Formula, Symmetry, Case, Theory, Remark, Result, lab value
EuCo2As2, "I4/mmm, No. 139", "(101) surface plane, 11.1 Å thick film", PBEsol, -, max. atomic spin moment m_s 6.520 Bohr magnetons, -
hcp Ru, -, -, PBE+SOC, -, density of states N(E) averaged over approximately E_F ± 0.2 eV 0.809 states/eV per atom, -
ordered CaSe0.5Te0.5, "R-3m, No. 166", "(11-20) surface plane, 6.5 Å thick film", PBE, -, nearest-neighbor distance averaged over all atoms 2.999 angstrom; slab thickness between the outermost nuclei 4.734 angstrom; shortest interatomic distance 2.924 angstrom, -
PtPdSi2, "Pmn21, No. 31", -, r2SCAN, -, cell volume per atom 15 Å³/atom, -
Na2ReI3Br3, -, two-dimensional (2D) nanosheet, PBEsol, -, nearest-neighbor distance averaged over all atoms 2.677 angstrom; thickness between the outermost atoms 3.403 angstrom; cell parameter a 7.262 angstrom; length of lattice vector b 7.323 angstrom; mean nearest-neighbor distance d_NN(I) 2.718 angstrom; mean nearest-neighbor distance d_NN(Br) 2.522 angstrom, -
ordered Mg0.5Zn0.5O, "R-3m, No. 166", "neutral vacant Mg site, supercell size: 32 atoms", WC, -, total spin magnetic moment of the cell 1.992 Bohr magnetons; max. atomic spin moment m_s 0.209 Bohr magnetons, -
cubic LaAlO3, Pm-3m, -, r2SCAN, -, computed electronic band gap 4.0 eV, "LaAlO3 (perovskite, R-3c): band gap 5.6 eV"
ordered Ge0.5Si0.5O2, "Cmmm, No. 65", "(100) surface plane, 15.2 Å thick film", PBEsol+D3, doubtful: it includes the strain energy of another functional's geometry, surface energy per unit area 1.6 J m⁻², -
GaAlO3, "R3m, No. 160", "(11-20) surface plane, 6.2 Å thick film", PBEsol, -, ionization potential (IP) 6.8 eV, -
ordered In0.4Ga0.6P0.4Sb0.6, "Imm2, No. 44", -, r2SCAN, -, average distance from Ga to its 4 nearest neighbors 2.560 angstrom, -
HfRhGe, "P-62m, No. 189", -, PBEsol, -, cell volume per atom 16 Å³/atom, -
RuPdGe2, "Pmn21, No. 31", -, r2SCAN, -, cell parameter a 3.233 angstrom; length of lattice vector b 5.753 angstrom; length of lattice vector c 6.577 angstrom; calculated density 9.576 g/cm³; nearest-neighbor distance averaged over all atoms 2.476 angstrom; shortest interatomic distance 2.454 angstrom, -
ordered LiTa0.5Nb0.5O3, "R3, No. 146", "neutral vacant Ta site, supercell size: 40 atoms", PBEsol, -, mean radial displacement of the defect's first coordination shell (positive outward) 0.325 angstrom; max. displacement of host atoms 0.532 angstrom, -
MgPb, "C2/m, No. 12", "(100) surface plane, 5.5 Å thick film", PBEsol, -, computed electronic band gap 0.0 eV, -
TiTa2W3, "P2/m, No. 10", -, PBEsol, doubtful: it includes the strain energy of another functional's geometry, E_form 0.0 eV per atom, -
MgAg2La, "Fm-3m, No. 225", "(110) surface plane, 7.6 Å thick film", PBEsol, -, work function 3.0 eV, -
CaBi2, Cmcm, "(001) surface, 4.5 Å film", revPBE+D3(BJ), -, work function 3.6 eV, -
cuprite-type Ag2O, Pn-3m, "(111) surface, 10.7 Å film", vdW-DF-C09, -, CBM depth below vacuum 4.5 eV, -
Mg2CdZn3O6, "P3m1, No. 156", "Ga incorporated on the Zn sublattice (site 1 of 3), with 8.33% gallium", PBEsol, -, cell parameter a 3.052 angstrom; length of lattice vector c 15.12 angstrom; mean distance between the dopant and its 6 nearest neighbours 2.049 angstrom; ΔV/V (per-atom volumes) 0.650 %, -
MgSiN2, "R-3m, No. 166", "(11-20) surface plane, 7.1 Å thick film", PBE, doubtful: it includes the strain energy of another functional's geometry, surface energy per unit area 2.3 J m⁻², -
WAs2, "C2/m, No. 12", "(100) surface plane, 8.0 Å thick film", r2SCAN, -, work function 4.7 eV, -
ordered Ga0.5Al0.5BN2, "P3m1, No. 156", "(11-20) surface plane, 4.3 Å thick film", HSE06@PBE, -, CBM depth below vacuum 3.1 eV, -
Sr, -, "slab model of the (10-10) surface, thickness ≈ 11 Å, Pb substituted for the outermost Sr", WC, -, work function 2.6 eV, -
MgAl2O4 spinel, "Fd-3m, No. 227", "neutral vacant Al site, supercell size: 28 atoms, reference: pure elements", MACE-MPA-0 (machine-learned potential), -, energy of formation 12.4 eV, -